First-principles data

compound	case	functional	remark	result
O vacancy with added N near the amorphous SiO2/amorphous InGaZnO4 interface	depth in a-InGaZnO4 = 1.2 Å, relative to interface 2	TASK	one site in one model; the glass itself may hold the carrier; includes a wider rearrangement of the stack; the same calculation in HSE06 missed its lab check	Et − Ev (+2/0), a-InGaZnO4 0.03 eV
interstitial O near the interface of amorphous Al2O3 on amorphous InGaZnO4	0.5 Å into the amorphous InGaZnO4 from interface 1, bonded to 1 O at charge +2, bonded to 2 Ga + 1 Zn at charge -2	TASK	one site in one model; the glass itself may hold the carrier; the same calculation in HSE06 missed its lab check	Et − Ev (+2/+1), a-InGaZnO4 0.52 eV; Et − Ev (+1/0), a-InGaZnO4 0.64 eV